formula; system; theory; remark; initial-state O 1s binding-energy shift (relative to its element's mean in the defect-free film) [eV]; initial-state O 1s binding-energy shift (relative to the same atom without the defect) [eV]
a-InGaZnO₄ obtained at a quenching rate of 3 K ps⁻¹; "O atom (bonded to 1 In, 1 Ga and 2 Zn; 3.36 Å from the defect) at interstitial H (charge +1; as a hydroxyl; nearest metals Ga at 2.3 Å, Ga at 2.7 Å, In at 2.8 Å, Zn at 2.9 Å and In at 3.0 Å)"; r2SCAN meta-GGA; "not checked against measurements; a learned potential made the glass; includes a lasting rearrangement of the glass; without the cell's charged background, about 0.2 eV higher per unit of positive charge; with the core hole its sign may differ"; 0.40; -0.05